## C (space group Fd-3m), Li on C's site, charge -1, spin 1, about Cs symmetry, nucleus: C with 4 C at 1.53 to 1.55 Å, 2.38 Å from the atom with the most spin, mean of 2 alike
r2SCAN on HSE06 geometries results
remark: in a test radical the isotropic part was over 25% off the all-electron value
isotropic ¹³C hyperfine coupling a: 14.7 MHz
axial ¹³C hyperfine coupling b (A∥ = a + 2b): 2.44 MHz

## 4H-silicon carbide, fluorine-aluminum pair (F_i–Al_Si), 4H polytype, charge -1, spin 1/2, on the hexagonal site of Si, about C1 symmetry, nucleus: C with 3 Si at 1.83 to 1.90 Å, with the most spin
DD-PBE0 on HSE06 geometries results
remark: this charge is never the stable one
isotropic ¹³C hyperfine coupling a: 51.5 MHz
axial ¹³C hyperfine coupling b (A∥ = a + 2b): 55.7 MHz
net spin on the atom (in its Voronoi cell): 0.591 electrons